Computed values

H-covered Al(111) at a coverage of 4.8 H atoms/nm², starting from the clean surface, 0.83 nm² cell by r²SCAN+rVV10 (remark: a rebuilt layer, which a real surface needn't reach) → number of broken back bonds in the cell 8
H-covered Si(100) at 5.1 H atoms/nm², starting from the clean p(2×2) buckled-dimer surface, 1.18 nm² cell by r²SCAN+rVV10 → number of broken back bonds in the cell 0.0